DFT results

Calculations on 3R-molybdenum disulfide (R3m, No. 160) (uniaxially strained by -2% along [1-100]) with GFN1-xTB (tight binding) (remark: doubtful: it relaxed to a cell whose proportions differ from the given one's by over 8%) yield a theoretical bandgap of 1.14 eV.
With r²SCAN, we obtain for MgCuP (P4/nmm, No. 129) a theoretical bandgap of 0.43 eV.
With MS1, we obtain for Sn3Ge5 (P-43m, No. 215) an atomic volume of 27.3 Å³/atom.
With GGA-PBEsol, we obtain for AgGaTe2 (R-3m) a phonon-limited in-plane resistivity ρab at 300 K of 31.57 uOhm cm, a c-axis resistivity due to electron-phonon scattering at 300 K of 32.55 uOhm cm, an EPC constant λ of 0.889 and an electron mean free path at 300 K of 3.719 nm.
Calculations on B5N2P2As (R3m, No. 160) with r²SCAN yield an atomic volume of 9.8 Å³/atom.
Calculations on GaB2As3 (P3m1, No. 156) (lattice parameters set to GaB2P3 values) with HSE12 (remark: doubtful) yield a theoretical minimum vertical band gap of 1.824 eV.
Calculations on BaSrZnAg (F-43m, No. 216) with LDA yield a formation energy of -0.17 eV/atom.
Calculations on V10CoNi (C2/m, No. 12) with r²SCAN yield an atomic volume of 12.6 Å³/atom.
Calculations on La2AsSe (P4/mmm, No. 123) with PET-OMat-S (machine-learned potential) yield an atomic volume of 29.0 Å³/atom.
Calculations on GeSi4C5 (I-4, No. 82) with v2-sregTM yield a theoretical minimum vertical band gap of 2.132 eV.
Calculations on Zn5S4Te (P3m1, No. 156) (-3% axial strain along [1-100] at fixed cross-section) with GGA-PBEsol (remark: without LO-TO splitting) yield an ω_max(Γ) of 348 cm^-1.
With GGA-PBEsol, we obtain for HfZrCuIn (I4/mmm, No. 139) (at p = 15 GPa) a lowest zone-centre optic mode frequency (negative when imaginary) of 102.7 cm^-1.